Simulation summary

1. GaAlN2 [R3m], (11-20) surface, 9.4 Å film: PBE0@PBE ionization potential 7.0 eV
2. Al5PAs4 [Imm2], (100) surface, 8.0 Å film: DFT-LDA ionization potential 5.6 eV
3. (11-20)-oriented GeSi5 surface [P3m1, #156], H-capped slab of thickness 7.8 Å: AM05 ionization potential 4.6 eV
4. galena (lead(II) sulfide), (001) surface plane, 8.9 Å slab: PW91 ionization potential 4.4 eV; vs observed: PbS (Fm-3m): ionisation energy = 5 eV (photoemission threshold)
5. lithium fluoride (LiF), slab cut parallel to the (001) plane, about 10 Å thick, with silver in place of the outermost lithium: DFT (PBEsol) ionization potential 4.8 eV
6. HfZrSe4 [P21/m], sheet, 2 layers: HSE03 ionization potential 5.8 eV
7. (010)-oriented TaNbO5 surface [P2_1/m, #11], 9.6 Å slab: DFT (PBE) ionization potential 6.2 eV
8. BiSbSe2Te [R3m, #160], nanosheet, N = 2 layers: r2SCAN+rVV10 ionization potential 5.6 eV